DFT results

Tl5InS4 (C2/m), sheet, 2 layers
functional: r²SCAN+rVV10
ionization potential (IP): 4.8 eV

HgPdCs2Cl6 (I4/mmm), (100)-oriented surface, 11.1 Å thin film
functional: optB88-vdW
ionization potential (IP): 6.0 eV

Zn2Cd3S5, (100) slab, thickness ≈ 8 Å, indexed as {110} in the underlying cubic cell
functional: DFT-LDA
ionization potential (IP): 6.2 eV

CaGe2P2 (R-3m), sheet, 1 layer
functional: r²SCAN+rVV10
ionization potential (IP): 5.0 eV

TiNaCs2F6 (Fm-3m), (110)-oriented surface, 12.3 Å thin film
functional: HISS
remark: doubtful: this k-mesh is coarse for a metal
ionization potential (IP): 5.4 eV

strontium molybdate (P2_1/c), (001)-oriented surface, 10.5 Å thin film
functional: r2SCAN meta-GGA
ionization potential (IP): 7.6 eV

cesium dibromoiodide (R-3m), (10-10)-oriented surface, 11.1 Å thin film
functional: r²SCAN+D4+SOC
ionization potential (IP): 5.9 eV

MoWSe2Te2, neutral vacancy on the tellurium sublattice in a sheet, periodic cell with 36 atoms
functional: r2SCAN meta-GGA
remark: doubtful
ionization potential (IP): 5.2 eV

MgTl2Cl4 (C2/m), (001) surface, 15.1 Å film
functional: vdW-DF-C09
ionization potential (IP): 6.1 eV

magnesium metastannate (R3c), (11-20)-oriented surface, 7.9 Å thin film
functional: HSEsol
ionization potential (IP): 7.9 eV

K2CsCl3 (Immm), (010)-oriented surface, 9.8 Å thin film
functional: optPBE-vdW
ionization potential (IP): 6.1 eV

Zn4MgSe4Te (Cm), (010)-oriented surface, 8.2 Å thin film
functional: DFT (PBEsol)
ionization potential (IP): 5.7 eV

RuAsSe (P2_1/c), (110)-oriented surface, 8.2 Å thin film
functional: HISS
ionization potential (IP): 5.6 eV

Cd2MgCl6 (C2/m), free-standing 2D crystal, number of layers: 2
functional: rVV10
ionization potential (IP): 8.0 eV

AgBSe2 (P-1), free-standing 2D crystal, layer count 1
functional: HSE06+D3
ionization potential (IP): 6.2 eV

Mg2SeTe (R3m), (11-20)-oriented surface, 15.3 Å thin film
functional: r2SCAN meta-GGA
ionization potential (IP): 6.0 eV

Li2ZrF6 (P-31m), (11-20) surface, 10.0 Å film
functional: HISS
ionization potential (IP): 10.7 eV

Ba2CN2I2 (C2/m), (010) surface, 4.7 Å film
functional: r2SCAN meta-GGA
ionization potential (IP): 5.3 eV

ZrHf4Se8Te2, free-standing 2D crystal
functional: HSE06 hybrid DFT
ionization potential (IP): 5.3 eV

Sn2GeSi (I-42d), (110) surface, 8.6 Å film, hydrogen-capped
functional: HISS
ionization potential (IP): 5.0 eV

Al4PAs2Sb (I-42m), (100) surface, 11.5 Å film
functional: HSE06 hybrid DFT
ionization potential (IP): 5.3 eV

CsRbIn2O2 (Cm), (010) surface, 5.3 Å film
functional: r²SCAN+D3(BJ)-ATM
remark: doubtful: the cells may differ in a second way, such as a distortion that only some of them made, so their differences needn't come from the stated change
ionization potential (IP): 2.9 eV

InP (P42/mnm), (100) surface, 17.9 Å film
functional: r²SCAN+D3(BJ)-ATM
ionization potential (IP): 5.5 eV
experimental value: InP (F-43m): ionisation energy 5.65 eV ((100) face, cleaned and annealed surface, UV photoemission)

ZrSHBr (R3m), free-standing 2D crystal, number of layers: 2
functional: r²SCAN+D3(BJ)-ATM
remark: doubtful
ionization potential (IP): 7.0 eV